Simulation summary

[r²SCAN+rVV10] hydroxylated (1̄11) surface of monoclinic HfO₂, bearing 2.3 terminal and 2.3 bridging OH groups per square nanometre, reaction O-Ta(NMe2)4* + H2O → O-Ta(NMe2)3(OH)* + HNMe2 (co-reactant's ligand exchange; following O-H* + Ta(NMe2)5 → O-Ta(NMe2)4* + HNMe2; the grafted Ta is bonded to one O and one OH of the surface), surface cell area 1.31 nm²: bond distance of the new Ta-O bond in the product state = 2.18 Å